DFT results

Q: What does r2SCAN meta-GGA give for Mn4Fe4Co7Si5 (P1)?
A: The volume per atom is 11 Å³ per atom.

Q: What does r2SCAN+rVV10 give for Rb5Sc3Mo2S10 (C2/m)?
A: The volume per atom is 23 Å³ per atom.